| compound | symmetry | method | CIE 1976 lightness | CIE a* | CIELAB b* | CIELAB chroma |
|---|---|---|---|---|---|---|
| ScZrTe3 | C2/m | r²SCAN+rVV10 | 69 | -2 | 2 | 3 |